## interstitially incorporated O2 molecule in amorphous gallium-zinc oxide (Ga:Zn molar ratio of 2:1), at a site beside a void where it rests at charge 0 as a triplet O2 molecule, with O bonded to Zn at 2.34 Å, Zn at 2.48 Å, and O bonded to Zn at 2.37 Å
DD-PBE0 results
remark: a learned potential made the glass; not checked against measurements, and a related check on crystals missed; one site in one model; includes a lasting rearrangement of the glass
effective correlation energy U: 0.90 eV

## single N-for-O substitution in a low-density model of amorphous InGaZnO4 at 4.75 g/cm³, on O site, pre-defect bond distances to Ga/In/In = 1.82/2.15/2.16 Å
HSE06 (relaxed in HSE06) results
remark: a learned potential made the glass; not checked against measurements, and a related check on crystals missed; one site in one model
effective correlation energy U: 1.04 eV